First-principles data

Compound & Symmetry & Case & measured & Method & Remark & Result \\
\hline
CsScO2 & P6_3/mmc & - & - & MACE-MPA-0 (machine-learned potential) & - & bulk modulus B 92 GPa \\
L12 TiIr3 & Pm-3m & - & - & r2SCAN meta-GGA & - & EPC constant λ 0.435; electronic mean free path at T = 300 K 7.539 nm \\
Ba4SeSH4 & Cmmm & - & - & vdW-DF3-opt2 & - & formation enthalpy -1.2 eV atom⁻¹ \\
Lu3C2 & P-3m1 & at the lattice parameters of Y3C2 & - & DFT (PBEsol) & doubtful: two programs disagree under PBEsol & ρ_0λ along c 432.3 10⁻¹⁶ Ω m² \\
CaAg2In & Fm-3m & - & - & PET-OMAD-S (machine-learned potential) & - & volume per atom 21 Å^3/atom \\
TiZrGe & P4/nmm & on the lattice of TiVGe & - & HSE06 hybrid DFT & doubtful: the average over energy may be far from the value at the Fermi level itself, and can even change the other way & DOS near E_F (about ±0.2 eV) 0.409 states/eV per atom \\
LaCuAuAg & R3m & - & - & r2SCAN+SOC & - & volume per atom 22 Å^3/atom \\
Sn3Pb5O12 & P1 & +1% biaxial (001) strain at constant perpendicular cell length & - & DFT (PBEsol) & - & ΔE vs. the undeformed cell 1.934 meV per atom; avg. in-plane stress (+ = tension) 2.047 GPa \\
NbVW2 & Fm-3m & - & - & DFT (PBEsol) & - & elastic constant C44 61.87 GPa; Hill-averaged Poisson ratio 0.362; polycrystalline P-wave velocity 5.091 km s⁻¹; isotropic aggregate V_S 2.367 km s⁻¹; θ_D from elastic constants 319.3 K \\
Cs2KRbS2 & P-4m2 & - & - & HSE06 hybrid DFT & - & average electron effective mass 0.36 m_0 \\
TiTaWRu & P4mm & - & - & optB88-vdW & - & formation enthalpy -0.4 eV atom⁻¹ \\
BaCaMg & I4mm & - & - & WC & doubtful: it relaxed to a cell whose proportions differ from the given one's by over 8% & volume per atom 38 Å^3/atom \\
yttrium nickel borocarbide & I4/mmm & +1.2% (100) biaxial strain & unstrained YNi2B2C (I4/mmm): band gap 0 eV (a metal, no gap) & HSE06 hybrid DFT & - & calculated energy band gap 0.0 eV \\
Ti6PdPb & Pm-3 & - & - & DFT (PBEsol) & doubtful: the average over energy may be far from the value at the Fermi level itself, and can even change the other way & DOS near E_F (about ±0.2 eV) 1.054 states/eV per atom \\
CsScTe2 & P6_3/mmc & - & - & HSE06 hybrid DFT & - & calculated smallest direct gap 2.236 eV \\
MgSnTe2 & P3m1 & - & - & HSE06 hybrid DFT & - & calculated energy band gap 1.8 eV \\